{"formula": "unsupported 5-cation-layer HfO2 (010) slab cleaved from the monoclinic P21/c phase", "case": "bare", "xc": "one-shot HSE06 on r2SCAN+rVV10 orbitals and geometries", "remark": "not checked against measurements; it may have no barrier to the lower form; only metastable; the k-mesh can miss a band edge", "ionization energy (IE) on the side with the higher vacuum energy [eV]": 8.59, "ionization energy of the surface with the lower vacuum level [eV]": 8.52, "electron affinity Eea of the termination with the higher vacuum energy [eV]": 3.52, "electron affinity of the surface with the lower vacuum level [eV]": 3.44, "calculated bandgap (counting any surface states) [eV]": 5.07}
{"formula": "gas-phase ion-pair dissociation e⁻ + C2H5 → CH3CH⁺ (rearranged) + H⁻ + e⁻", "case": "parent molecule: ethyl radical", "xc": "ωB97M-V//ωB97X-D3(BJ)", "remark": "not checked against measurements", "Eth (thermochemical, 0 K) [eV]": 11.01}